Computed values

When VCr₂CAs (space group Cmcm) is calculated with DFT-r2SCAN, the modulus of rigidity is 88 GPa and the Young's modulus E is 219 GPa.
We ran DFT-r2SCAN on TiIrO₄ (space group Cmmm) and found that its volume per atom is 10.5 Å³ per atom.